{"compound": "tetragonal Ba2CoZnN", "space_group": "P4/mmm", "method": "SevenNet-l3i5 (machine-learned potential)", "enthalpy of formation [eV/atom]": -0.3}
{"compound": "RbTlAu2I4", "space_group": "I222", "method": "hybrid DFT (HSE06)", "unit-cell edge length a [Å]": 8.491, "unit cell dimension b [Å]": 8.937, "c [Å]": 9.203, "theoretical density [g cm⁻³]": 5.666, "avg. NN distance rNN [Å]": 2.842}
{"compound": "triclinic C10H4Cl5NO2S", "space_group": "P-1", "system": "[001] axis strained uniaxially by -3%", "method": "rVV10", "effective mass of electrons [m_0]": 3.71}
{"compound": "tetragonal Co4Rh", "space_group": "I4/m", "system": "at a pressure of 8 GPa", "method": "PET-OMat-S (machine-learned potential)", "average volume per atom [Å³/atom]": 11}